DFT results

Q: What does r2SCAN+rVV10 give for CdH2SeBr2 (Cmc21, orthorhombic)?
A: The nearest neighbours (H–Se) is 1.48 Å, the nearest neighbours (H–Br) is 2.65 Å and the nearest neighbours (Cd–Br) is 2.71 Å.

Task: estimate the r2SCAN result for Co5MnS8 (F-43m, cubic).
Answer: energy above hull 9 meV/atom, cohesive energy 4.21 eV/atom and density 4.63 g/cm³